1. ZnInGaO₄ (No. 160), Er_Zn center, ordered model, q = +1: DFT-PBEsol (remark: its small supercell probably lowers the symmetry) minimum principal value of the onsite force-constant tensor Φii of the erbium atom 19.3 eV/Å², Er self-force constant in the principal direction of intermediate stiffness 19.4 eV/Å², on-site force constant of Er along the stiffest direction 21.6 eV/Å²